- tetragonal Na₄SnSe₄ (001) (space group P-42₁c), film 10.9 angstroms in thickness: TM E_vac − E_VBM 5.7 eV
- monoclinic LaBiO₄ (001) (space group C2/c), film 10.3 angstroms in thickness: r2SCAN+D3(BJ)-ATM E_vac − E_VBM 5.9 eV
- tetragonal HfZrSn₂S₈ (100) (space group I-4m2), film 4.2 angstroms in thickness: PBEsol E_vac − E_VBM 5.8 eV
- geikielite (MgTiO3) (space group R-3), (10-11) surface, 8.3 Å film: HSE06 E_vac − E_VBM 7.2 eV
- orthorhombic PbCd₃Se₂Te₂ (010) (space group Amm2), film 5.0 angstroms in thickness: LDA E_vac − E_VBM 5.3 eV
- Li2BaCaP2 (space group P-3m1), (11-20) surface, 6.6 Å film: r2SCAN E_vac − E_VBM 3.4 eV
- rhombohedral CaPS₃ (space group R-3), 2D sheet, layer count 4: rVV10 E_vac − E_VBM 6.9 eV
- Y2ScIn3Se6 (space group C2/m), (010) surface, 18.0 Å film: r2SCAN E_vac − E_VBM 3.8 eV